DFT results

Task: estimate the r2SCAN result for the Σ17 (410)[001] symmetric tilt grain boundary in fluorite CoSi2 (remark: a lower structure may exist).
Answer: nearest-neighbor Co-Co distance (shortest) 2.55 Å, closest Co-Si approach 2.21 Å and nearest-neighbor Si-Si distance (shortest) 2.36 Å